DFT results

With r²SCAN+rVV10//rev-vdW-DF2, we obtain for an adlayer of SiCl on Si/Ti-terminated Ti5Si3(0001) (1.44 nm² cell) (remark: not checked against measurements; at best metastable in rev-vdW-DF2; run without spin, with rev-vdW-DF2's change with spin added) a coverage-dependent average formation energy per adsorbate, θ = 6.9 nm⁻², relative to SiH$_{4}$, HCl and H$_{2}$ in the gas phase of -1.46 eV and a coverage-dependent average formation energy per adsorbate, θ = 9.0 nm⁻², relative to SiH$_{4}$, HCl and H$_{2}$ in the gas phase of -1.33 eV.
With RPBE//rev-vdW-DF2, we obtain for an adlayer of atomic H on Al-terminated D023-ZrAl3(110) (1.47 nm² cell) (remark: not checked against measurements; the surface itself rearranges) a mean energy of formation per adsorbate from H$_{2}$(g) at 23.8 per nm² of 0.12 eV.
Calculations on an adlayer of CHC on Al/Cu-terminated θ-CuAl2(101) (1.41 nm² cell) with RPBE//rev-vdW-DF2 (remark: not checked against measurements; the surface itself rearranges; lies above a mixture of thinner and denser layers in rev-vdW-DF2) yield an average formation energy per adsorbate with respect to CH$_{4}$ and H$_{2}$ gases, 7.1 adsorbates/nm² of 4.15 eV and an average formation energy per adsorbate with respect to CH$_{4}$ and H$_{2}$ gases, 9.9 adsorbates/nm² of 4.34 eV.
With rev-vdW-DF2, we obtain for Al-terminated Ni$_{2}$Al$_{3}$(10$\bar{1}$1) with an adlayer of Al(CH$_{3}$) (lateral cell area: 1.21 nm²) (remark: not checked against measurements) an E$_{form}$ per adsorbate (mean, 10.8 nm⁻², reference states Al(s), CH$_{4}$(g), H$_{2}$(g)) of 0.47 eV.
With RPBE//rev-vdW-DF2, we obtain for an adlayer of Cp on Mo/Si-terminated tetragonal MoSi2(110) (lateral cell area: 1.61 nm²) (remark: not checked against measurements) an average formation energy per adsorbate with respect to CH$_{4}$ and H$_{2}$ gases, 4.3 adsorbates/nm² of 7.34 eV.